Calculated properties

cubic BN, Fe_B, defect charge 0, electron spin 5/2, local symmetry close to Td / PBEsol on HSE06 geometries / total spin population on the B atoms 0.26 electrons / total spin population on the Fe atoms 3.62 electrons / total spin population on the N atoms 1.12 electrons